Simulation summary

With r2SCAN+rVV10, we obtain for a surface Hf atom (bonded to 6 O, and to F of the adsorbate; 3.1 Å below the adsorbate-free surface's top heavy atom) beside intact adsorbed XeF2 on amorphous HfO2 with 6.7 OH per nm² (coverage 0.84 per nm²) (remark: one small patch, and a learned potential made the glass; at best metastable, as a reacted form is lower) a distance from Hf to its nearest bonded O neighbour of 2.02 Å, a distance from Hf to its farthest bonded O neighbor of 2.31 Å and a Hf–F(ads) bond length of 2.45 Å.